First-principles data

Formula  Space group  System  Theory  Remark  E_rel (reference: P3m1 ordering, 38% unlike pairs) [meV per atom]
ordered Mg0.5Zn0.5O  P3m1  ordered P3m1 structure with 12% unlike-atom pairs  DFT (r2SCAN)  doubtful: it includes the strain energy of another functional's geometry  2.863
ordered Mg0.5Zn0.5Se  P3m1  ordered P3m1 structure with 12% unlike-atom pairs  PBE+D3  doubtful: it includes the strain energy of another functional's geometry  -3.830
ordered Cd0.5Hg0.5Te  P3m1  ordered P3m1 structure with 25% unlike-atom pairs  DFT-LDA  doubtful: it includes the strain energy of another functional's geometry  -0.573
HfSSe  P-3m1  ordered P-3m1 structure with 12% unlike-atom pairs  LDA (VWN)  doubtful: it includes the strain energy of another functional's geometry  2.575
ordered Ga0.5Al0.5P  P3m1  ordered P3m1 structure with 50% unlike-atom pairs  DFT (PBE)  -  0.588
ordered Mg0.375Zn0.625O  P3m1  ordered P3m1 structure with 25% unlike-atom pairs  rigid-ion Morse (force field)  -  0.119